Simulation summary

wurtzite gallium(III) nitride, titanium in an interstitial position (Ti_i), charge +1, spin 3/2, about C3v symmetry, nucleus: Ga with 4 N at 1.94 to 1.95 Å, 5.63 Å from the atom with the most spin, mean of 3 alike by r2SCAN on HSE06 geometries (remark: the ground state is unsure; the isotropic part lacks core polarization; in a test radical the isotropic part was over 25% off the all-electron value) => isotropic ⁶⁹Ga hyperfine coupling a 7.95 MHz, axial ⁶⁹Ga hyperfine coupling b (A∥ = a + 2b) 0.15 MHz
beta-gallia (C2/m, no. 12), oxygen–gallium divacancy (VO–VGa), charge 0, spin 1/2, on the Ga site with 4 O at a mean 1.84 Å and the O site with 3 Ga at a mean 1.91 Å, about Cs symmetry, nucleus: Ga with 4 O at 1.82 to 1.87 Å, 4.29 Å from the atom with the most spin by DD-PBE0 on HSE06 geometries (remark: the isotropic part lacks core polarization) => isotropic ⁶⁹Ga hyperfine coupling a -3.74 MHz, axial ⁶⁹Ga hyperfine coupling b (A∥ = a + 2b) 0.38 MHz
InGaZnO4 (P2/m), Zn on Ga's site next to Zn on Ga's site, Ga and Zn ordered in rows, charge -1, spin 1/2, about Cs symmetry, nucleus: Ga with 5 O at 1.88 to 2.03 Å, 4.0 Å from the atom with the most spin, mean of 2 alike by DD-PBE0 on HSE06 geometries (remark: the isotropic part lacks core polarization) => isotropic ⁶⁹Ga hyperfine coupling a -6.48 MHz, axial ⁶⁹Ga hyperfine coupling b (A∥ = a + 2b) 0.53 MHz